DFT results

formula; system; method; remark; result
amorphous Si3N4 with 4.3 NH2 and 4.3 NH per nm²; "reaction [CHO2]* + HfCl4 → Cl* + [CHO2]HfCl3 at a full inhibitor layer of HCOOH (bound by HCOOH + NH2* → CHO2* + NH3; 4.3 per nm²), 1.16 nm² cell"; optB88-vdW//r2SCAN+rVV10; "not checked against measurements; its edge-sharing tetrahedra may be unusually reactive; one patch of a glass that a learned potential made; the slab has a lower form"; "transition-state energy relative to the separated reactants 0.43 eV; reaction barrier from the adsorbed state 2.00 eV; reaction energy with the products still adsorbed, referenced to the separated reactants -0.80 eV; reaction energy from the separated reactants to the separated products 0.24 eV"
bare Ru(0001) slab; reaction MoOF4 → MoOF3* + F*, surface cell area 1.01 nm²; rev-vdW-DF2//r2SCAN+rVV10; "r2SCAN+rVV10 missed its lab check on barriers; a higher saddle may lie on the way"; transition-state energy relative to the separated reactants -1.67 eV
bare W(110); "reaction MoCl5 → MoCl4* + Cl* at a full inhibitor layer of 1,2,4-triazole (bound by triazole → C2H3N3*; 2.7 per nm²), less one molecule per cell,, 1.48 nm² cell"; optB88-vdW//r2SCAN+rVV10; not checked against measurements; "transition-state energy relative to the separated reactants -5.94 eV; reaction barrier from the adsorbed state 0.18 eV; ΔE‡ shift of the TS level by the inhibitor (inhibited − uninhibited, best site on each) 0.06 eV; reaction energy with the products still adsorbed, referenced to the separated reactants -5.98 eV"
a-SiO2 (4.1 OH/nm²); "reaction O-H* + HfCp2Me2 → O-Hf(C5H5)2Me* + CH4 (HfCp2Me2 = bis(cyclopentadienyl)dimethylhafnium) at a full inhibitor layer of trimethoxy(propyl)silane (bound by Si(nPr)(OMe)3 + H* → SiC5H13O2* + CH4O; 2.8 per nm²), less one molecule per cell,, surface cell area 1.45 nm²"; optB88-vdW//r2SCAN+rVV10; "not checked against measurements; one patch of a glass that a learned potential made; the slab has a lower form"; "transition-state energy relative to the separated reactants -0.15 eV; reaction barrier from the adsorbed state 0.91 eV; ΔE‡ shift of the TS level by the inhibitor (inhibited − uninhibited, best site on each) 0.90 eV; reaction energy with the products still adsorbed, referenced to the separated reactants -2.56 eV; reaction energy from the separated reactants to the separated products -2.11 eV"
a-HfO2 (6.7 OH/nm²); "reaction MoCl5 → MoCl4* + Cl* at a full inhibitor layer of acetic acid (bound by AcOH + OH* → C2H3O2* + H2O; 6.7 per nm²), surface cell area 1.19 nm²"; r2SCAN+rVV10; "not checked against measurements; from a constrained structure, not a true saddle; one patch of a glass that a learned potential made"; "transition-state energy relative to the separated reactants 3.69 eV; reaction barrier from the adsorbed state 5.05 eV; ΔE‡ shift of the TS level by the inhibitor (inhibited − uninhibited, best site on each) 6.26 eV"
bare TiN(100); "reaction [C4H9S]* + Mo(NtBu)2(NMe2)2 → NMe2* + [C4H9S]Mo(NtBu)2(NMe2) (Mo(NtBu)2(NMe2)2 = bis(tert-butylimido)bis(dimethylamido)molybdenum) at a full inhibitor layer of butanethiol (bound by BuSH → C4H9S* + ½ H2; 5.6 per nm²), less one molecule per cell,, 1.78 nm² cell"; r2SCAN+rVV10; "not checked against measurements; from a constrained structure, not a true saddle; the reference layer relaxed to a lower form"; transition-state energy relative to the separated reactants 5.02 eV
a-Al2O3 (7.2 OH/nm²); reaction O-H* + GaCl3 → O-GaCl2* + HCl, surface cell area 1.11 nm²; ωB97M-V//r2SCAN+rVV10; "r2SCAN+rVV10 missed its lab check on barriers; one patch of a glass that a learned potential made; other bonds change too; the saddle covers only part of the step; the slab has a lower form"; transition-state energy relative to the separated reactants -0.91 eV
bare Cu(111) slab; "reaction HfCl4 → HfCl3* + Cl* at a full inhibitor layer of pivalic acid (bound by tBuCOOH → C5H9O2* + ½ H2; 3.4 per nm²), less one molecule per cell,, surface cell area 1.48 nm²"; r2SCAN+rVV10; "not checked against measurements; the inhibitors move aside, over an unknown barrier"; "transition-state energy relative to the separated reactants -1.94 eV; reaction barrier from the adsorbed state 0.39 eV; ΔE‡ shift of the TS level by the inhibitor (inhibited − uninhibited, best site on each) -0.83 eV; reaction energy with the products still adsorbed, referenced to the separated reactants -2.30 eV"